compound, system, method, remark, "infrared intensity (per cell, field normal to the surface) [km/mol]"
α-cristobalite SiO2(101) surface with 4.9 single silanol groups per nm², "band of the bend of OH bonded to Si (mixed with the Si-O stretch of OH bonded to Si; 2 modes per cell) at the reacting site before the step O-SiMe3* + ZnEt2 → O-ZnEt* + SiMe3Et (earlier: SiMe3(NMe2) binds at O-H and loses NMe2 as HNMe2), simulation cell of 1.6 nm²", rev-vdW-DF2, not checked against measurements, 210